Calculated properties

| Formula | Symmetry | Functional | Calculated mismatch between the optical gap and 5.2 eV [eV] |
|---|---|---|---|
| Ba2HfSnO6 | I4/mmm | derived from G0W0 with the Bethe-Salpeter equation (from r2SCAN) | 0.35 |
| LiLa2HO3 | Immm | derived from G0W0 with the Bethe-Salpeter equation (from r2SCAN) | 1.67 |
| LiLa2AsO6 | R-3 | derived from G0W0 with the Bethe-Salpeter equation (from r2SCAN) | 1.38 |
| antifluorite sodium selenide | - | derived from G0W0 with the Bethe-Salpeter equation (from r2SCAN) | 1.31 |